Calculated properties

With GW (G₀W₀@r²SCAN), we obtain for Mg3SeS2 in Cc a calculated least direct gap of 5.08 eV, a quasiparticle weight at valence top of 0.79, a quasiparticle weight at conduction bottom of 0.83, a calculated band gap with spin-orbit coupling of 5.03 eV and a calculated least direct gap with spin-orbit coupling of 5.03 eV.

With DFT (r2SCAN), we obtain for RbLiZrS3 in P2_1/m a mean electron effective mass of 1.10 m_e.

With r²SCAN+U, we obtain for CsEuMnO3 in Cmcm a calculated band gap of 0.24 eV.

Calculations on TiFeAs in P-62m with DFT (r2SCAN) yield a net magnetic moment of 0.00 μB/atom.

With hybrid DFT (HSE06), we obtain for Li4CuOsO6 in C2 a calculated least direct gap of 1.39 eV.

Calculations on AgCrSe2 in R-3m with DFT (r2SCAN) yield a mean electron effective mass of 0.66 m_e.

With r²SCAN+rVV10, we obtain for La6P5Se in C2/m a bulk modulus of 79 GPa.

Calculations on TlBi2Cl7 in P-1 with r²SCAN+rVV10 yield a field gradient Vzz (Tl) of 3.29 ×10²¹ V/m² and a field gradient's asymmetry (Tl) of 0.95.